DFT results

r2SCAN run on In5RhTi (space group P4/mmm) finished: volume per atom = 21.0 Å^3/atom
r2SCAN run on BiNiSr2N (space group P4/mmm) finished: nitrogen 2p occupation number per atom = 4.5, occupied N 2p band center relative to the Fermi level = -3.81 eV
r²SCAN+U run on AgVP2O7 (space group P21/c) finished: hole eff. mass (b direction) = 7.0 m_e, hole effective mass m_h* at 15° from the (100) normal = 7.5 m_e, hole band mass in a direction inclined at 15° to [001] = 14 m_e
r2SCAN run on TcCa2NaN4 (space group Pmn2_1) finished: shortest Tc–N distance = 1.77 Å, shortest Ca–N distance = 2.26 Å, shortest Na–N distance = 2.29 Å
r²SCAN shifted to the HSE06 gap run on Mg2TlNaCl8 (space group P2/m) finished: zero-frequency electronic refractive index = 1.85, ε_inf = 3.43, real refractive index (589 nm) = 1.93, Δn(λ → ∞) = 0.066, birefringence at 589 nm = 0.088, Abbe's number = 12
r2SCAN run on RhFe6V (space group P4/mmm) finished: V_zz(V) = 0.77 ×10²¹ V/m², quadrupole asymmetry parameter for vanadium = 0.00, V quadrupolar coupling constant C_Q (absolute value) = 0.965 MHz, highest-frequency V NQR line = 0.207 MHz, V_zz(Rh) = -0.71 ×10²¹ V/m², quadrupole asymmetry parameter for rhodium = 0.00
r²SCAN+rVV10 run on C11H11NO6 (space group P-1) finished: electron effective mass along a direction 11° from [101] = 4.6 m_e, electron effective mass along a direction 21° from [1−10] = 13 m_e, electron effective mass along a direction 22° from [110] = 22 m_e
HSE06 run on Tl3Rb2CsF6 (space group C2/m) finished: calculated smallest valence-to-conduction band separation at the same k-point = 4.70 eV, calculated energy gap including spin-orbit interaction = 4.46 eV, calculated direct band gap with SOC = 4.51 eV
HSE06 run on ZnCr3S6O24 (space group R3) finished: calculated bandgap energy = 0.76 eV
r²SCAN+U+rVV10 run on C2H6FeO6 (space group P21/c) finished: oxygen 2p occupation number per atom = 4.9, normalized first moment of the occupied O 2p projected density of states about the VBM = -5.29 eV
r2SCAN run on Zn5Cu4Ni (space group P4/mmm) finished: V_zz(Ni) = 0.93 ×10²¹ V/m², quadrupole asymmetry parameter for nickel = 0.00, Ni quadrupolar coupling constant C_Q (absolute value) = 3.66 MHz, highest-frequency Ni NQR line = 1.83 MHz
HSE06 run on BiBa3O3Cl3 (space group Pnma) finished: calculated bandgap energy = 5.14 eV
r²SCAN+rVV10 run on SnHPO3 (space group Cc) finished: hole eff. mass (b direction) = 0.71 m_e, effective hole mass along the ab-plane normal = 1.4 m_e, a-axis hole mass m_h,a = 6.4 m_e
r2SCAN run on CrAl2InS6 (space group C2/c) finished: m_h* (17° from a) = 1.4 m_e, hole eff. mass (b direction) = 1.7 m_e, m* of holes at 17° from the normal to (001) = 4.8 m_e
r2SCAN run on Rh3VGe2 (space group Imma) finished: germanium 4p occupation number per atom = 2.7, occupied Ge 4p band center relative to the Fermi level = -4.61 eV
r2SCAN run on Cu2CmO4 (space group I4_1/a) finished: total magnetic moment = 0.00 μB per formula unit
r²SCAN+rVV10 run on SnTiSe3 (space group Pnma) finished: ⟨V_Bader⟩(Ti) = 9.8 Å3, ⟨V_Bader⟩(Sn) = 24.7 Å3, ⟨V_Bader⟩(Se) = 29.5 Å3
r2SCAN run on AlZnAg6 (space group P-6m2) finished: ⟨V_Bader⟩(Ag) = 17.8 Å3, ⟨V_Bader⟩(Zn) = 13.6 Å3, ⟨V_Bader⟩(Al) = 11.7 Å3
r2SCAN run on Zn2PbBaF8 (space group I-4) finished: formation energy relative to the convex hull = 46 meV atom⁻¹, E_coh = 4.19 eV atom⁻¹, ρ = 5.51 g/cm3, ΔE_f with SOC = -2.921 eV atom⁻¹
r²SCAN+rVV10 run on C6H5FN2O2 (space group P2_1/c) finished: electron effective mass m_n* (density of states) = 4.7 m_e, effective DOS N_c (T = 300 K) = 2.5e+20 cm⁻³, energy separation between the two lowest conduction bands = 0.00 eV, hole eff. mass = 4.1 m_e, hole DOS effective mass = 9.5 m_e, N_v at 300 K = 7.3e+20 cm⁻³
r²SCAN+rVV10 run on RhS2O6F2 (space group P-1) finished: volume per atom = 13.3 Å^3/atom
r2SCAN run on Al2Pt2CoCrTi2 (space group P-4m2) finished: G-modulus = 96.1 GPa, Young's modulus = 246 GPa, Poisson ratio = 0.28, ρ = 9.69 g/cm3, B = 188 GPa, universal elastic anisotropy index = 0.38
r2SCAN run on MoVP2 (space group P-3m1) (remark: metallic, and in good metals electrons carry most of the heat) finished: electronic heat conductivity λ_e at 300 K by the Wiedemann–Franz–Lorenz law = 33 W/mK, B/G ratio = 1.38, speed of sound (longitudinal) = 7.99 km s⁻¹, speed of sound (transverse waves) = 4.85 km s⁻¹, Debye velocity = 5.36 km s⁻¹, T_D = 665 K, minimum lattice thermal conductivity κ_min = 1.7 W/mK
r2SCAN run on SnAgLaSr (space group F-43m) finished: bulk modulus = 46 GPa